Simulation summary

1. CeGeO₄ (I4₁/amd): r2SCAN meta-GGA enthalpy of formation -2.73 eV atom⁻¹
2. ScGa2S4 (R-3m): r²SCAN+rVV10 enthalpy of formation -1.20 eV atom⁻¹
3. beta-CrPO₄ (Cmcm): r²SCAN+U enthalpy of formation -2.47 eV atom⁻¹
4. MgZnSi2P4 (I-4): r²SCAN+rVV10 enthalpy of formation -0.44 eV atom⁻¹